Simulation summary

Task: estimate the M08-SO result for Ga2Al3BAs6 (space group Cm).
Answer: calculated smallest direct gap 3.311 eV